Calculated properties

Within r2SCAN with HSE06 band edges, substitutional vanadium on the Mg site in BiMg2O6P in Pnma, No. 62 (Wyckoff 4c, x = 0.41, y = 0.25, z = 0.8, in the chemical potential limit that most favors the defect) is found to have a formation energy E_f of the defect with charge +3 for a Fermi level at the top of the valence band of -4.76 eV, a formation energy E_f of the defect with charge +2 for a Fermi level at the top of the valence band of -3.28 eV, a formation energy E_f of the defect with charge +1 for a Fermi level at the top of the valence band of -1.11 eV, a formation energy E_f of the defect with charge 0 for a Fermi level at the top of the valence band of 2.25 eV and a formation energy E_f of the defect with charge -1 for a Fermi level at the top of the valence band of 7.47 eV. Within r2SCAN with HSE06 band edges, interstitial Sr in SrWO4 in P4/nbm (in the growth that favours it most) (remark: further charges may be stable) is found to have a formation energy E_f of the defect with charge +1 for a Fermi level at the top of the valence band of -0.29 eV.